DFT results

* non-polar orthorhombic (Pbcn) HfO2 with Al on 12.5% of the cation sites and compensating vacancies on 3.12% of the O sites, with the dopants filling adjacent cation planes in turn, normal to the polar phase's a axis, supercell of Hf$_{28}$Al$_{4}$O$_{62}$, σ$_{ij}$ = 0 for all components: HSE06 on r2SCAN+rVV10 geometries (remark: not checked against measurements) highest occupied energy level vs. that of the polar Pca2_1 polymorph, aligned on the anions -0.17 eV, conduction band minimum relative to that of the polar Pca21 phase (aligned at the anions) -0.15 eV
* magnesium-doped tetragonal Hf$_{0.5}$Zr$_{0.5}$O$_{2}$ (space group P42/nmc) with Mg on 9.38% of its cation sites and compensating vacancies on 4.69% of its O sites, 0 GPa, Zr$_{15}$Hf$_{14}$Mg$_{3}$O$_{61}$ quasirandom supercell, single configuration: HSE06 on r2SCAN+rVV10 geometries (remark: not checked against measurements) highest occupied energy level vs. that of the polar Pca2_1 polymorph, aligned on the anions -0.14 eV, conduction band minimum relative to that of the polar Pca21 phase (aligned at the anions) 0.12 eV
* tetragonal (P42/nmc) ZrO2 with Gd on 3.12% of the cation sites and Nb on 3.12% of the cation sites, stress-free, one quasi-random Zr30GdNbO64 cell: HSE06 on r2SCAN+rVV10 geometries (remark: not checked against measurements; 4f levels left out) highest occupied energy level vs. that of the polar Pca2_1 polymorph, aligned on the anions -0.18 eV, conduction band minimum relative to that of the polar Pca21 phase (aligned at the anions) 0.14 eV
* monoclinic P21/c Hf$_{0.5}$Zr$_{0.5}$O$_{2}$ co-doped with Y (3.12%) and Ta (3.12%) on the cation sublattice, 0 GPa, Hf$_{15}$Zr$_{15}$YTaO$_{64}$ quasirandom supercell, single configuration: HSE06 on r2SCAN+rVV10 geometries (remark: not checked against measurements) highest occupied energy level vs. that of the polar Pca2_1 polymorph, aligned on the anions 0.01 eV, conduction band minimum relative to that of the polar Pca21 phase (aligned at the anions) -0.11 eV
* P21/c Hf$_{0.5}$Zr$_{0.5}$O$_{2}$ with 6.25% of the cations replaced by Zn, charge-balanced by O vacancies at 3.12% site concentration, 0 GPa, Hf$_{15}$Zr$_{15}$Zn$_{2}$O$_{62}$ quasirandom supercell, single configuration: HSE06 on r2SCAN+rVV10 geometries (remark: not checked against measurements) highest occupied energy level vs. that of the polar Pca2_1 polymorph, aligned on the anions -0.01 eV, conduction band minimum relative to that of the polar Pca21 phase (aligned at the anions) -0.14 eV
* monoclinic (P21/c) HfO2 with Y on 3.12% of the cation sites and Ta on 3.12% of the cation sites, stress-free, one quasi-random Hf30YTaO64 cell: HSE06 on r2SCAN+rVV10 geometries (remark: not checked against measurements) highest occupied energy level vs. that of the polar Pca2_1 polymorph, aligned on the anions 0.03 eV, conduction band minimum relative to that of the polar Pca21 phase (aligned at the anions) -0.07 eV
* Ti-doped monoclinic Hf$_{0.5}$Zr$_{0.5}$O$_{2}$ (P21/c) with 18.8% of cation sites substituted, 0 GPa, Hf$_{13}$Zr$_{13}$Ti$_{6}$O$_{64}$ quasirandom supercell, single configuration: HSE06 on r2SCAN+rVV10 geometries (remark: not checked against measurements) highest occupied energy level vs. that of the polar Pca2_1 polymorph, aligned on the anions 0.05 eV, conduction band minimum relative to that of the polar Pca21 phase (aligned at the anions) 0.20 eV
* manganese-doped tetragonal HfO$_{2}$ (space group P42/nmc) with Mn on 6.25% of its cation sites and compensating vacancies on 3.12% of its O sites, 0 GPa, Hf$_{30}$Mn$_{2}$O$_{62}$ quasirandom supercell, single configuration: HSE06 on r2SCAN+rVV10 geometries (remark: not checked against measurements; the tetragonal cell is distorted, and is tetragonal only on average) highest occupied energy level vs. that of the polar Pca2_1 polymorph, aligned on the anions -0.20 eV, conduction band minimum relative to that of the polar Pca21 phase (aligned at the anions) 0.84 eV
* tetragonal Hf$_{0.5}$Zr$_{0.5}$O$_{2}$ (P42/nmc) whose cation sites are 12.5% Y and 6.25% Ce and whose O sites are 3.12% vacant for charge compensation, 0 GPa, Hf$_{13}$Zr$_{13}$Y$_{4}$Ce$_{2}$O$_{62}$ quasirandom supercell, single configuration: HSE06 on r2SCAN+rVV10 geometries (remark: not checked against measurements; the polar phase is strongly distorted; a more distorted form of the stress-free polar phase is lower; the tetragonal cell is distorted, and is tetragonal only on average; nearer to cubic than to tetragonal) highest occupied energy level vs. that of the polar Pca2_1 polymorph, aligned on the anions -0.08 eV, conduction band minimum relative to that of the polar Pca21 phase (aligned at the anions) -0.24 eV
* barium-doped tetragonal ZrO$_{2}$ (space group P42/nmc) with Ba on 6.25% of its cation sites and compensating vacancies on 3.12% of its O sites, 0 GPa, Zr$_{30}$Ba$_{2}$O$_{62}$ quasirandom supercell, single configuration: HSE06 on r2SCAN+rVV10 geometries (remark: not checked against measurements; the tetragonal cell is distorted, and is tetragonal only on average) highest occupied energy level vs. that of the polar Pca2_1 polymorph, aligned on the anions 0.08 eV, conduction band minimum relative to that of the polar Pca21 phase (aligned at the anions) 0.19 eV
* Te:Hf$_{0.5}$Zr$_{0.5}$O$_{2}$ in the non-polar Pbcn phase, 6.25% Te on cation sites, 0 GPa, Hf$_{15}$Zr$_{15}$Te$_{2}$O$_{64}$ quasirandom supercell, single configuration: HSE06 on r2SCAN+rVV10 geometries (remark: not checked against measurements) highest occupied energy level vs. that of the polar Pca2_1 polymorph, aligned on the anions 0.22 eV, conduction band minimum relative to that of the polar Pca21 phase (aligned at the anions) 0.02 eV
* P21/c ZrO$_{2}$ with 6.25% of the cations replaced by B, charge-balanced by O vacancies at 1.56% site concentration, 0 GPa, Zr$_{30}$B$_{2}$O$_{63}$ quasirandom supercell, single configuration: HSE06 on r2SCAN+rVV10 geometries (remark: not checked against measurements) highest occupied energy level vs. that of the polar Pca2_1 polymorph, aligned on the anions -0.04 eV, conduction band minimum relative to that of the polar Pca21 phase (aligned at the anions) -0.01 eV